We ran rev-vdW-DF2 on a sheet of C (space group R3̄m, No. 166) (N = 4 layers) and found that its cleavage energy is 0.40 J/m².
We ran PBEsol on the (110) surface of zinc-blende CdTe (space group F-43m) (6.9 Å film) and found that its mean distance to the nearest neighbour is 2.771 Å, its distance between the film's outermost nuclei is 4.978 Å and its shortest distance between two atoms is 2.759 Å.
When the NbP (110) surface (space group I4₁md, No. 109) (8.2 Å thick layer) is calculated with PBE (remark: doubtful: it includes the strain energy of another functional's geometry), the surface energy is 2.21 J/m².
When L10 NiPd (space group P4/mmm, No. 123) is calculated with PBE, the magnetic moment is 0.53 μB per atom.
When As substituting for N (site 6 of 6) in Ga5AlN6 (space group P3m1) (1 in 18) is calculated with PBE, the calculated widest gap near the Fermi level is 1.128 eV and the calculated gap between filled and empty levels is 1.128 eV.
When the HfLi₂O₃ (010) surface (space group C2/c, No. 15) (13.4 Å thick layer) is calculated with HSE06@PBE, the ionization energy is 6.65 eV.
When the alpha-Co (101̄0) surface (10.8 Å thick layer) is calculated with MEAM (force field), the surface energy is 2.12 J/m². Measurements on Co (β (HCP), P63/mmc) find a mean surface energy of 2.1 J/m².
When WSTe (space group R3m, No. 160) is calculated with PET-OMat-S+D3(BJ) (machine-learned potential), the formation energy is -0.46 eV per atom.
We ran PBE on Al₄SbAs₃ (space group P4̄3m, No. 215) and found that its lattice constant a is 5.858 Å, its density is 3.754 g/cm³, its mean distance to the nearest neighbour is 2.523 Å and its mean distance from Al to its 4 nearest neighbours is 2.538 Å.
We ran MACE-MPA-0 (machine-learned potential) on HgZrS3 (space group R-3c) and found that its formation energy is -0.82 eV per atom.
When the NiPtV (110) surface (space group Pmmm, No. 47) (6.4 Å thick layer) is calculated with MACE-MPA-0 (machine-learned potential), the surface energy is 1.92 J/m².
We ran HSE06@PBE on the tetragonal rutile SnO₂ (100) surface (11.9 Å thick layer) and found that its calculated band gap is 2.90 eV. Experimentally, bulk SnO2 (rutile, P42/mnm) has a band gap of 3.59 eV.